DFT results

Crystal  Symmetry  Case  measured  Functional  Remark  Result
triclinic F5Li3OV  No. 1  neutral F vacancy (site 3 of 5), 30-atom supercell  -  HSE06 hybrid DFT  doubtful  calculated widest gap near the Fermi level 1.902 eV
hexagonal CoSn  No. 194  -  CoSn (P6/mmm): formation enthalpy = -7 kcal/mol, or -0.152 eV/atom (298 K)  DFT-LDA  doubtful: it includes the strain energy of another functional's geometry  formation energy -0.10 eV/atom
orthorhombic Al3Cu2NiSc2Zr  No. 38  -  -  PET-OMat-S (machine-learned potential)  -  shear modulus (Hill average) 36.79 GPa; Young's modulus (Hill average) 98.72 GPa; Poisson's ratio (Hill average) 0.342; longitudinal speed of sound in a polycrystal 5.524 km/s; transverse speed of sound in a polycrystal 2.708 km/s; elastic Debye temperature 355.9 K
orthorhombic Ag4Ge2Sr  No. 65  (100) slab, 11.0 Å thick film  -  GGA-PBEsol  -  surface energy 1.05 J/m2
Ca2Cu2Ga  -  (100) slab, ca. 8 Å thick, outermost calcium exchanged for magnesium  -  GAM  -  work function 4.02 eV
tetragonal GeLaTa  No. 129  (100) slab, 4.0 Å thick film  -  optB88-vdW  -  density of states within about 0.2 eV of the Fermi level 0.956 states/eV per atom
V5WRu4  P4/mmm  (110) surface, 8.5 Å film  -  r2SCAN+SOC  -  density of states within about 0.2 eV of the Fermi level 0.928 states/eV per atom
orthorhombic Ag6Au5Ga  No. 71  -  -  GGA-PBEsol  -  lowest optical phonon at the zone centre (negative if imaginary) 48.92 cm⁻¹
orthorhombic Au2Ba5Rh  No. 55  (010) slab, 13.4 Å thick film  -  HSE06 hybrid DFT  doubtful: the cells may differ in a second way, such as a distortion that only some of them made, so their differences needn't come from the stated change  work function 2.34 eV
orthorhombic Al2O5V  No. 63  (001) slab, 9.6 Å thick film  -  r2SCAN+D3(BJ)-ATM  doubtful: it includes the strain energy of another functional's geometry  surface energy 1.10 J/m2
Hg5SeTe4  I-4  (100) surface, 5.1 Å film  -  DFT-LDA  -  calculated smallest direct gap 1.791 eV
rhombohedral CdPb4S3Se2  No. 160  -  -  EV93  -  calculated band gap 0.98 eV
cubic Ir4MgY  No. 216  Pt-on-Ir substitution, 25% Pt-doped  -  HSE12s  -  density of states within about 0.4 eV of the Fermi level 0.590 states/eV per atom
CoNi2AgAl4  P4/mmm  neutral Ni-on-Ag antisite, 32-atom cell  -  BEEF-vdW  doubtful  net spin moment of the cell 3.216 μB
orthorhombic TiV5  No. 65  -  -  HSE03  -  density of states within about 0.2 eV of the Fermi level 1.313 states/eV per atom
BaN3Cl  P21/m  neutral N vacancy (2-fold site), 30-atom cell  -  r2SCAN meta-GGA  doubtful: the result may have an error that comes from the set-up or the analysis  largest spin moment on one atom 0.175 μB
orthorhombic Ge3Rh5  No. 55  -  -  r2SCAN+D3(BJ)-ATM  doubtful: it includes the strain energy of another functional's geometry  formation energy -0.49 eV/atom
orthorhombic AlAs2Ga3P2  No. 35  neutral Ga antisite on the As site, 32-atom supercell, referenced to the pure elements  -  GGA-PBEsol  -  formation energy 2.44 eV
MgAu2Bi  P4/mmm  -  -  r2SCAN meta-GGA  -  density of states within about 0.2 eV of the Fermi level 0.305 states/eV per atom; mean Fermi velocity 9.435 10⁵ m/s
Ta3Nb8  C2/m  -  -  r2SCAN meta-GGA  -  volume 18.0 Å³/atom
trigonal CoGeW  No. 157  Sn-on-Ge substitution (9-fold site), 1 out of 9  -  GGA-PBEsol  -  substitution energy 1.46 eV
tetragonal AsLa2O2PPd2  No. 99  Sn-on-As substitution, 1 out of 4  -  rev-vdW-DF2  doubtful: it includes the strain energy of another functional's geometry  substitution energy 0.37 eV
Pd5In6  C2/m  Ag substituting for Pd (site 3 of 3), 1 in 15  -  SevenNet-0 (machine-learned potential)  -  substitution energy 1.05 eV
monoclinic C2Ni3Pd3  No. 5  -  -  DFT-LDA  doubtful: it includes the strain energy of another functional's geometry  energy of mixing from Ni3C and Pd3C in the R-3c structure 45.59 meV/atom